| Formula | Space group | System | Functional | Remark | Result |
|---|---|---|---|---|---|
| CdI2 | - | Vac(Cd) (q = 0) center in a sheet, supercell size: 36 atoms | HSE12 | doubtful: the run may have ended in a false, metastable or unconverged electronic or spin state | ionization energy 7.27 eV |
| IrF4 | Fdd2 | (010) facet, 14.3 Å thick film | r2SCAN | - | surface energy 0.68 J/m2 |